{"compound": "triclinic CrLiO14P4V", "space_group": "P1", "method": "r²SCAN+U", "volume [Å³/atom]": 12}
{"compound": "Ta4Nb7", "space_group": "P-1", "method": "DFT-r2SCAN", "volume [Å³/atom]": 18}
{"compound": "C19H15O2P", "space_group": "P-1", "method": "r²SCAN+rVV10", "volume [Å³/atom]": 10}
{"compound": "tetragonal CrNb2W", "space_group": "P4/mmm", "method": "DFT-r2SCAN", "volume [Å³/atom]": 16}
{"compound": "Cu3Te8", "space_group": "R-3", "method": "r²SCAN+rVV10", "volume [Å³/atom]": 25}
{"compound": "tetragonal BrCs2I5Np", "space_group": "I4mm", "method": "r²SCAN+rVV10", "volume [Å³/atom]": 44}
{"compound": "NaBa2LaS4", "space_group": "P2/m", "method": "r²SCAN+rVV10", "volume [Å³/atom]": 29}
{"compound": "tetragonal MoTa8", "space_group": "I4/mmm", "method": "DFT-r2SCAN", "volume [Å³/atom]": 18}
{"compound": "hexagonal Pd2Sc3Zn3", "space_group": "P-62m", "method": "DFT-r2SCAN", "volume [Å³/atom]": 18}
{"compound": "trigonal CaTe3Y2", "space_group": "P-3m1", "method": "r²SCAN+rVV10", "volume [Å³/atom]": 30}
{"compound": "triclinic Br5Cu2Pt", "space_group": "P1", "method": "r²SCAN+rVV10", "volume [Å³/atom]": 25}
{"compound": "NiGeIrO6", "space_group": "P-31c", "method": "r²SCAN+U", "volume [Å³/atom]": 10}
{"compound": "tetragonal AlBaPdSi2", "space_group": "I-4m2", "method": "DFT-r2SCAN", "volume [Å³/atom]": 20}
{"compound": "orthorhombic Ca3Ni3Zn8", "space_group": "Immm", "method": "DFT-r2SCAN", "volume [Å³/atom]": 17}
{"compound": "monoclinic Al3N3Y2Zr4", "space_group": "C2/c", "method": "DFT-r2SCAN", "volume [Å³/atom]": 17}
{"compound": "trigonal Pt3Rh2Se10", "space_group": "P-3m1", "method": "r²SCAN+rVV10", "volume [Å³/atom]": 20}
{"compound": "tetragonal BaBiCaLaO6", "space_group": "P42/nnm", "method": "DFT-r2SCAN", "volume [Å³/atom]": 15}
{"compound": "tetragonal Li2O2PrSe2Tb", "space_group": "P4mm", "method": "DFT-r2SCAN", "volume [Å³/atom]": 18}
{"compound": "BaRh2IrGa4", "space_group": "R-3m", "method": "DFT-r2SCAN", "volume [Å³/atom]": 19}
{"compound": "orthorhombic La3Rh2Si4Zn2", "space_group": "Immm", "method": "DFT-r2SCAN", "volume [Å³/atom]": 20}
{"compound": "tetragonal AsNbPd5", "space_group": "P4/mmm", "method": "DFT-r2SCAN", "volume [Å³/atom]": 16}
{"compound": "rhombohedral CaLa4Te8Y3", "space_group": "R-3m", "method": "r²SCAN+rVV10", "volume [Å³/atom]": 32}
{"compound": "rhombohedral Br6GaRb2Sc", "space_group": "R-3", "method": "r²SCAN+rVV10", "volume [Å³/atom]": 33}
{"compound": "tetragonal Cu2MgPd9", "space_group": "P4/mmm", "method": "DFT-r2SCAN", "volume [Å³/atom]": 14}